m-ZrO$_{2}$, point defect $\mathrm{Ag_{Zr}}$, charge 0, spin 1/2, about C1 symmetry, nucleus: Zr with 7 O at 2.05 to 2.29 Å, 2.12 Å from the atom with the most spin | DD-PBE0 on HSE06 geometries (remark: a lower, rearranged state exists; the isotropic part lacks core polarization) | axial ⁹¹Zr hyperfine coupling b (A∥ = a + 2b): 0.60 MHz
zircon-type ZrSiO$_{4}$, $\mathrm{F_{O}}$-$\mathrm{La_{Zr}}$ associate, charge -1, spin 1/2, about Cs symmetry, nucleus: Zr with 7 O at 2.14 to 2.35 Å and 1 F at 2.38 Å, with the most spin | r2SCAN on HSE06 geometries (remark: hardly checked against measurements for such a metal; this charge is never the stable one; the orbital term is left out, and may be large; the isotropic part lacks core polarization; in a test radical the isotropic part was over 25% off the all-electron value) | axial ⁹¹Zr hyperfine coupling b (A∥ = a + 2b): 23.0 MHz
HfZrO$_{4}$ in Pc, $\mathrm{W_{Hf}}$-$\mathrm{H_{i}}$ associate, polar orthorhombic phase, Hf and Zr in alternate (001) planes, charge -2, spin 1/2, about C1 symmetry, nucleus: Zr with 7 O at 2.05 to 2.22 Å, 3.44 Å from the atom with the most spin | PBEsol on HSE06 geometries (remark: hardly checked against measurements for such a metal; the isotropic part lacks core polarization) | axial ⁹¹Zr hyperfine coupling b (A∥ = a + 2b): -0.56 MHz